Calculated properties

1. TiLiO2 (P4/mmm): vdW-DF electronic density of states near the Fermi level (within about 0.2 eV) 0.320 states/eV per atom, mean Fermi speed 4.875 10⁵ m/s, GH 112.7 GPa, VRH Young's modulus 277.9 GPa, C11 251.0 GPa, C12 142.5 GPa
2. zinc-blende niobium(III) nitride (F-43m): DFT (r2SCAN) electronic density of states near the Fermi level (within about 0.2 eV) 0.679 states/eV per atom, mean Fermi speed 3.816 10⁵ m/s, energy relative to wurtzite 40.85 meV per atom